{"formula": "tetragonal AgOPTh", "sg": "#129", "xc": "r2SCAN", "electron effective mass [m_0]": 0.21}
{"formula": "monoclinic GeLa6P2Se3", "sg": "#12", "xc": "r2SCAN+rVV10", "formation energy from the elements [eV/atom]": -1.98}